{"formula": "reaction Mo((CH3)3CN)2(NH3)* → Mo((CH3)3CNH)((CH3)3CN)(NH2)* on Mo/N-terminated β-Mo2N(001)", "xc": "RPBE//rev-vdW-DF2", "remark": "the program warned about an electronic state", "activation barrier from the adsorbed reactant [eV]": 1.03}
{"formula": "amorphous In-Zn-O with In:Zn = 2:1", "case": "O atom (bonded to 2 In and 1 Zn at 1.92 to 2.06 Å), defect-free, melt-quenched sample 4", "xc": "r²SCAN with semicore states", "remark": "such values missed their lab check; a learned potential made the glass", "quadrupole coupling C_Q of ¹⁷O [MHz]": 4.60}